Compound & Symmetry & Theory & Shortest U–N bond length [angstrom] & Shortest Mn–As bond length [angstrom] \\
\hline
UMnAsN & P4/nmm & r2SCAN meta-GGA & 2.27 & 2.51 \\